According to DFT (r2SCAN), CuCa₂GaTe₄ [I-42m] has a formation energy of -0.89 eV/atom.

According to DFT-LDA, SrWF₆ [Fm-3m] has a density of states within about 0.2 eV of the Fermi level of 1.877 states/eV per atom.

According to DFT (PBEsol), VCrIr₆ [P4/mmm] has an elastic constant C44 of 289.0 GPa, a Poisson's ratio (Hill average) of 0.223, a longitudinal speed of sound in a polycrystal of 5.895 km/s, a transverse speed of sound in a polycrystal of 3.521 km/s and an elastic Debye temperature of 486.4 K.

According to SevenNet-l3i5 (machine-learned potential), Li₂GeO₃ [Cc] has a lowest optical phonon at the zone centre (negative if imaginary) of 127.7 cm⁻¹.